{"formula": "Si-centred dangling bond with mixed Si₂O back-bonding near SiO₂ on Si-strained Si₀.₇₅Ge₀.₂₅(001)", "case": "0.7 Å into the Si0.75Ge0.25 from interface 2, total charge -1, reaction: Si-H + H in a bond of the channel → bare Si + H2", "xc": "r²SCAN + harmonic transition-state theory", "remark": "one path at one site in one model; the bonds that change differ from those named; the products have a lower arrangement; only H's modes are counted; no tunnelling; the same calculation in HSE06 missed its lab check", "factor by which the reverse reaction is faster with hydrogen than with deuterium at 125 °C": 3.3, "factor by which the reverse reaction is faster with hydrogen than with deuterium at 400 °C": 2.4}